Compound & System & Theory & Remark & Adsorption energy of the intact molecule, negative when bound [eV] \\
\hline
bare Cu(111) & (cyclopentadienyl)tris(dimethylamido)hafnium adsorbed on a full inhibitor layer of butylamine (bound by BuNH2 → C4H10N* + ½ H2; 6.1 per nm²), less one molecule per cell,, 1.48 nm² cell & optB88-vdW//r2SCAN+rVV10 & not checked against measurements & -0.78 \\
bare Ru(0001) & TaCl5 adsorbed, 1.01 nm² cell & optB88-vdW//r2SCAN+rVV10 & not checked against measurements & -3.35 \\
clean Si(100)-p(2×2) with buckled dimers & Ge2H6 adsorbed, supercell area of 1.18 nm² & HSE06-D3(BJ)//r2SCAN+rVV10 & not checked against measurements & -0.92 \\
bare CoSi2(111), ending in a Si-Co-Si trilayer & (dimethylamino)trimethylsilane adsorbed, 1.10 nm² cell & r2SCAN+rVV10 & not checked against measurements & -1.11 \\
clean W(110) & bis(ethylbenzene)molybdenum adsorbed on a full inhibitor layer of butanal (bound by butanal → C4H7O* + ½ H2; 4.0 per nm²), supercell area of 1.48 nm² & optB88-vdW//r2SCAN+rVV10 & not checked against measurements & -1.02 \\
amorphous HfO2 surface bearing 6.7 OH groups per nm² & tetrakis(tert-butoxo)hafnium adsorbed on a full inhibitor layer of aniline (bound by aniline + OH* → C6H6N* + H2O; 4.2 per nm²), less one molecule per cell,, supercell area of 1.19 nm² & optB88-vdW//r2SCAN+rVV10 & not checked against measurements; crowded by its periodic images; one patch of a glass that a learned potential made & -1.51 \\
amorphous SiO2 surface bearing 4.1 OH groups per nm² & bis(cyclopentadienyl)cobalt adsorbed on a full inhibitor layer of (dimethylamino)trimethylsilane (bound by SiMe3(NMe2) + H* → SiC3H9* + C2H7N; 2.8 per nm²), supercell area of 1.45 nm² & optB88-vdW//r2SCAN+rVV10 & not checked against measurements; one patch of a glass that a learned potential made; the slab has a lower form & -0.71 \\
hydroxylated rutile SnO2(110), with 4.7 terminal OH and 4.7 bridging OH per nm² & (dimethylamino)trimethylsilane adsorbed, supercell area of 1.29 nm² & rev-vdW-DF2//r2SCAN+rVV10 & not checked against measurements; a lower, reacted state exists; sensitive to the slab's thickness & -0.72 \\